Calculated properties

| Formula | Space group | System | Theory | Calculated band gap [eV] | observed |
|---|---|---|---|---|---|
| Mo2TaW3B2P2 | Pm | - | DFT (PBEsol) | 0.00 | - |
| (110) rock-salt NaH surface | - | 11.9 Å slab | hybrid DFT (HSE06) | 3.74 | - |
| Sb2Te3 | R-3m | sheet, 1-layer slab | hybrid DFT (HSE06) | 1.02 | bulk Sb2Te3 (rhombohedral, R-3m): band gap 0.3 eV |
| (010) Al2GaAs3 surface | Imm2 | 12.1 Å slab | HSE06@PBE | 1.71 | - |
| AlGaInPAs2 | Pm | - | HSE06@PBE | 1.45 | - |
| GaAlSc4N6 | C2/m | - | DFT (PBEsol) | 0.63 | - |
| (10-11) TiO2 surface | P6222 | 7.8 Å slab | DFT (PBE) | 3.49 | bulk TiO2 (phase not stated): band gap 3.0 eV (298 K) |
| (11-20) Cu4Ag3Pt surface | R3m | 5.4 Å slab | DFT (r2SCAN) | 0.00 | - |